DFT results

Ca3BN2Br3 [R32, #155] (+2% isotropic strain within the (0001) plane) was studied in PBEsol, where its CBM effective mass equals 0.38 m₀.